crystal; system; method; remark; result
hcp Ru Σ13 (314̄0)[0001] symmetric tilt grain boundary containing In; 1 solute atom per 0.83 nm²; PBEsol; only its sign in r2SCAN was checked against measurements; Rice-Wang change in work of separation per solute atom, solute left in its as-cleaved position (negative if embrittling) -1.26 eV
bare MgO(100); ordered monolayer of the sulfonic acid C18H38O3S (R-SO3H → RSO3* + H*, R = octadecyl, H* on a surface anion), 3.25 molecules per nm², 2 per cell; rev-vdW-DF2; not checked against measurements; "energy change per molecule on reaction of the gas with the uncoated surface (negative if energy is released) -3.43 eV; area-normalized reaction energy with respect to the uncoated substrate and the vapor (negative values favorable) -11.1 eV/nm²"
α-gallium nitride; N interstitial complexed with Mn at the Ga position, charge 0, spin 5/2, about C1 symmetry, nucleus: Ga with 4 N at 1.92 to 1.96 Å, 3.13 Å from the atom with the most spin; r2SCAN on HSE06 geometries; "a state with opposed spins is lower; not HSE06's ground state; the isotropic part lacks core polarization; in a test radical the isotropic part was over 25% off the all-electron value"; "A_iso(⁶⁹Ga) 13.0 MHz; axial hyperfine coupling constant b of ⁶⁹Ga (with A∥ = a + 2b) 0.77 MHz"
adsorbate-free Ti(0001); "surface Ti atom (bonded to H and 9 Ti; level with the adsorbate-free surface's top heavy atom; one of 2 alike) beside the adsorbed product of the step N2H4 → NHNH2* + H* (N2H4 dissociates at a bond to H), adsorbed at a surface density of 0.84 × 10¹⁴ per cm²"; r2SCAN on r2SCAN+rVV10 geometries; the product may have lower forms; "initial-state Bader charge of Ti (no core hole) -0.04 e; Ti Bader charge (core-hole state, incl. hole charge) -0.58 e; full span of initial-state Ti 2p3/2 XPS shifts within the set of like atoms (highest − lowest) 0.06 eV"